Formula & Symmetry & Case & Method & Remark & Result \\
\hline
Rh$_{2}$ZnGe$_{3}$ & Fmm2 & - & WC & - & density of states within about 0.2 eV of the Fermi level 0.465 states/eV per atom \\
Ruddlesden–Popper Sr$_{3}$Co$_{2}$O$_{5}$Cl$_{2}$ & - & +1.5% uniaxial strain along [110] & LDA & doubtful & magnetic moment 0.30 μB/atom \\